Calculated properties

| Compound | Symmetry | Method | Shear modulus [GPa] | Young's modulus [GPa] |
|---|---|---|---|---|
| orthorhombic Ba₂ZnF₆ | Cmce | r²SCAN | 29 | 77 |
| PdB | P63/mmc | r²SCAN | 64 | 175 |